Calculated properties

NO adsorbed on Si(111), with one Cl on each top Si atom, coverage 0.87 per nm², reacted: its N on 2 Si, its O on 1 Si, inserted into a surface bond, and in the surface 1 Si-Si bond opened by RPBE-D3//r2SCAN+rVV10 (remark: not checked against measurements; other products may be lower) => ΔE_ads, reactive, from the gas phase (exothermic < 0) 0.49 eV